an O vacancy near the SiO2/4H-SiC(1-100) interface (interface 2, depth 4.6 Å into a-SiO2, 2 silicon neighbors) was studied in TASK (remark: one site in one model; the same calculation in HSE06 missed its lab check), where its transition level above valence band of 4H-SiC (+1/0) equals 1.92 eV.